orthorhombic PtSi in Pnma, orthorhombic, (0 1 0) face, film thickness 7.3 Å by GGA-PBE => surface energy 1.41 J/m2
IrSbTe in Pca21, (100) surface, 16.0 Å film by r²SCAN => computed minimum direct band gap 0.549 eV